Computed values

Formula  Case  Theory  Remark  Result
a-InGaZnO4 model prepared by cooling at 270 K/ps  O atom (bonded to 1 Ga and 3 Zn; to 1 Ga and 2 Zn without the defect; 3.68 Å from the defect) at an O vacancy holding two H (charge +2; as one H on metal and a hydroxyl; the missing O was bonded to 1 In, 1 Ga and 2 Zn; nearest metals Ga at 1.8 Å, Zn at 2.1 Å, In at 2.3 Å, Zn at 2.5 Å and Zn at 3.3 Å)  HSE06 on r2SCAN geometries  such values missed their lab check; a learned potential made the glass  quadrupole coupling C_Q of ¹⁷O -4.05 MHz
a-InGaO (In:Ga = 3:1)  O atom (bonded to 4 In; to 5 In without the defect; 2.78 Å from the defect) at an O vacancy (charge +2; the missing O was bonded to 3 In; nearest metals In at 2.3 Å, In at 2.4 Å, In at 2.5 Å, In at 2.8 Å and Ga at 3.7 Å)  HSE06 on r2SCAN geometries  such values missed their lab check; a learned potential made the glass; the sign means little, as η is near 1  quadrupole coupling C_Q of ¹⁷O -3.17 MHz
amorphous multicomponent oxide with In, Ga and Zn cations in a mole ratio of 5:1:3  O atom (bonded to 3 In and 1 Zn; 3.25 Å from the defect) at an O vacancy holding one H (charge +1; as H on metal; the missing O was bonded to 3 In and 1 Zn; nearest metals In at 1.9 Å, In at 2.5 Å, In at 2.5 Å, Zn at 2.6 Å and In at 3.3 Å)  LAK on r2SCAN geometries  such values missed their lab check; a learned potential made the glass; includes a lasting rearrangement of the glass; the sign means little, as η is near 1  quadrupole coupling C_Q of ¹⁷O -1.90 MHz
amorphous multicomponent oxide with In, Ga and Zn cations in a mole ratio of 3:1:2  O atom (neighbours Ga at 1.86 Å (which has 3 O), Zn at 1.89 Å (4 O), In at 2.12 Å (5 O); 2.38 Å from the defect) at an O vacancy holding one H (charge -1; as H on metal; the missing O was bonded to 2 In and 1 Ga; nearest metals In at 2.0 Å, In at 2.3 Å, Ga at 2.4 Å, Ga at 3.0 Å and Zn at 3.5 Å)  r2SCAN meta-GGA  such values missed their lab check; a learned potential made the glass; metals trap two of the electrons, and in HSE06 such forms are almost never as stable as charge +1  quadrupole coupling C_Q of ¹⁷O 4.15 MHz; field-gradient asymmetry η 0.22
am-In2O3  O atom (bonded to 4 In; 3.42 Å from the defect) at an O vacancy holding one H (charge -1; as H on metal; the missing O was bonded to 3 In; nearest metals In at 1.8 Å, In at 1.9 Å, In at 2.2 Å, In at 3.5 Å and In at 3.5 Å)  r2SCAN meta-GGA  such values missed their lab check; a learned potential made the glass; it may ionize in a larger cell; metals trap two of the electrons, and in HSE06 such forms are almost never as stable as charge +1  quadrupole coupling C_Q of ¹⁷O 1.52 MHz; field-gradient asymmetry η 0.56
amorphous In-Ga-Zn oxide (In:Ga:Zn = 2:2:1)  O atom (bonded to 2 In and 1 Zn; 3.74 Å from the defect) at interstitial H (charge +1; as a hydroxyl; nearest metals Ga at 2.5 Å, Zn at 2.6 Å, In at 2.8 Å, In at 2.8 Å and In at 3.0 Å)  LAK on r2SCAN geometries  such values missed their lab check; a learned potential made the glass  quadrupole coupling C_Q of ¹⁷O 5.34 MHz
amorphous multicomponent oxide with In, Ga and Zn cations in a mole ratio of 4:2:3  O atom (bonded to 2 In, 1 Ga and 1 Zn at 1.88 to 2.21 Å), defect-free, quenched sample 4  r2SCAN meta-GGA  such values missed their lab check; a learned potential made the glass  quadrupole coupling C_Q of ¹⁷O -1.62 MHz; field-gradient asymmetry η 0.54
amorphous multicomponent oxide with In, Ga and Zn cations in a mole ratio of 1:3:2  O atom (bonded to 1 Ga and 2 Zn; 3.35 Å from the defect) at interstitial H (charge -1; as a hydroxyl; nearest metals Zn at 2.6 Å, In at 2.6 Å, In at 2.7 Å, Ga at 3.0 Å and Ga at 3.1 Å)  HSE06 on r2SCAN geometries  such values missed their lab check; a learned potential made the glass; metals trap two of the electrons, and in HSE06 such forms are almost never as stable as charge +1  quadrupole coupling C_Q of ¹⁷O 5.96 MHz
a-InGaO (In:Ga = 1:1)  O atom (bonded to 1 In and 2 Ga at 1.82 to 2.06 Å), defect-free, quenched sample 4  HSE06 on r2SCAN geometries  such values missed their lab check; a learned potential made the glass  quadrupole coupling C_Q of ¹⁷O 6.23 MHz
amorphous multicomponent oxide with In, Ga and Zn cations in a mole ratio of 3:1:1  O atom (bonded to 1 In, 1 Ga and 2 Zn; 3.54 Å from the defect) at interstitial H (charge -1; as a hydroxyl; nearest metals Ga at 2.5 Å, In at 2.7 Å, In at 3.0 Å, In at 3.0 Å and In at 3.3 Å)  HSE06 on r2SCAN geometries  such values missed their lab check; a learned potential made the glass; it may ionize in a larger cell; metals trap two of the electrons, and in HSE06 such forms are almost never as stable as charge +1; includes a lasting rearrangement of the glass  quadrupole coupling C_Q of ¹⁷O -1.68 MHz
amorphous In-Ga-Zn oxide (In:Ga:Zn = 2:1:1)  O atom (bonded to 3 In at 2.07 to 2.14 Å), defect-free, quenched sample 3  r2SCAN with semicore states  such values missed their lab check; a learned potential made the glass  quadrupole coupling C_Q of ¹⁷O 5.29 MHz
amorphous In-Zn oxide (In:Zn = 2:1)  O atom (bonded to 2 In and 2 Zn; 3.55 Å from the defect) at an O vacancy holding one H (charge +1; as H on metal; the missing O was bonded to 2 In and 2 Zn; nearest metals In at 2.1 Å, Zn at 2.2 Å, Zn at 2.6 Å, In at 2.6 Å and Zn at 3.3 Å)  LAK on r2SCAN geometries  such values missed their lab check; a learned potential made the glass  quadrupole coupling C_Q of ¹⁷O 2.62 MHz
amorphous multicomponent oxide with In, Ga and Zn cations in a mole ratio of 1:4:1  O atom (bonded to 1 In and 2 Ga; to 1 In and 3 Ga without the defect; 3.74 Å from the defect) at interstitial H (charge -1; as a hydroxyl; nearest metals Ga at 2.4 Å, Ga at 2.4 Å, Ga at 2.4 Å, Ga at 2.5 Å and Ga at 2.8 Å)  LAK on r2SCAN geometries  such values missed their lab check; a learned potential made the glass; it may ionize in a larger cell; metals trap two of the electrons, and in HSE06 such forms are almost never as stable as charge +1  quadrupole coupling C_Q of ¹⁷O 4.08 MHz
amorphous multicomponent oxide with In, Ga and Zn cations in a mole ratio of 5:1:6  O atom (neighbours Zn at 1.94 Å (which has 3 O), In at 2.09 Å (6 O), In at 2.16 Å (6 O); 3.1 Å from the defect) at an O vacancy (charge 0; the missing O was bonded to 1 In, 1 Ga and 1 Zn; nearest metals Zn at 1.5 Å, Ga at 1.7 Å, In at 2.7 Å, Zn at 3.2 Å and Zn at 3.4 Å)  HSE06 on r2SCAN geometries  such values missed their lab check; a learned potential made the glass; it may ionize in a larger cell  quadrupole coupling C_Q of ¹⁷O 4.23 MHz; field-gradient asymmetry η 0.44
amorphous multicomponent oxide with In, Ga and Zn cations in a mole ratio of 1:3:6  O atom (bonded to 2 In and 2 Zn at 1.85 to 2.25 Å), defect-free, quenched sample 2  HSE06 on r2SCAN geometries  such values missed their lab check; a learned potential made the glass  quadrupole coupling C_Q of ¹⁷O 1.83 MHz
a-InZnO (In:Zn = 5:1)  O atom (bonded to 3 In; 3.11 Å from the defect) at an O vacancy holding two H (charge 0; as two H on metals; the missing O was bonded to 4 In and 1 Zn; nearest metals Zn at 1.7 Å, In at 2.4 Å, In at 2.6 Å, In at 2.7 Å and In at 2.7 Å)  r2SCAN meta-GGA  such values missed their lab check; a learned potential made the glass  quadrupole coupling C_Q of ¹⁷O 5.85 MHz; field-gradient asymmetry η 0.54
a-InZnO (In:Zn = 1:2)  O atom (neighbours Zn at 2.03 Å (which has 5 O), In at 2.09 Å (3 O), In at 2.11 Å (5 O), Zn at 2.14 Å (4 O); 2.93 Å from the defect) at an O vacancy (charge 0; the missing O was bonded to 3 In and 1 Zn; nearest metals In at 1.2 Å, Zn at 2.1 Å, In at 2.3 Å, In at 3.1 Å and In at 3.2 Å)  LAK on r2SCAN geometries  such values missed their lab check; a learned potential made the glass; the structure isn't a minimum in HSE06; the sign means little, as η is near 1  quadrupole coupling C_Q of ¹⁷O 2.48 MHz; field-gradient asymmetry η 0.93